Calculated properties

| crystal | symmetry | case | functional | remark | result |
|---|---|---|---|---|---|
| alpha-quartz SiO2 | P3221 | Fe on Si's site, net spin 5 μB at charge -1 and 4 μB at charge -2 | HSE06 + one-dimensional multiphonon theory | the repulsion is overstated; depends on where the coupling is taken; such values missed their lab check badly, and real capture can be far faster | direct multiphonon capture cross-section at 300 K (electron capture at charge -1) 1.1e-21 cm²; direct multiphonon capture cross-section at 150 K (electron capture at charge -1) 4.7e-23 cm²; direct multiphonon capture cross-section at 450 K (electron capture at charge -1) 4.5e-21 cm²; direct multiphonon capture coefficient at 300 K (electron capture at charge -1) 1.8e-14 cm³/s; activation energy of the capture cross-section near 300 K (electron capture at charge -1) 0.10 eV |
| hexagonal zirconium boride | P6/mmm | Ru diffusion by exchange with a vacancy, substitutional on the Zr site, paired with V_Zr | optB86b-vdW on r2SCAN geometries | not checked against measurements; may not be converged with the cell's size | solute-vacancy binding energy (positive if they attract) 0.67 eV |
| the gas-phase dissociative ionization e⁻ + Rh(CO)(NO) → Rh(CO)⁺ + NO + 2 e⁻ | - | - | r2SCAN-D4//ωB97X-D3(BJ) | not checked against measurements | thermochemical threshold energy at 0 K 10.85 eV |
| freestanding (-111)-oriented monoclinic HfO2 (P21/c) thin film with a thickness of 6 cation layers | - | clean surfaces, 2 Nd substituting for Hf and 1 O vacancy per 44 Å² cell, dopants in the central layers | one-shot HSE06 on r2SCAN+rVV10 orbitals and geometries | not checked against measurements | solution energy (taking up hexagonal Nd2O3 and giving off monoclinic HfO2) 0.871 eV per Nd |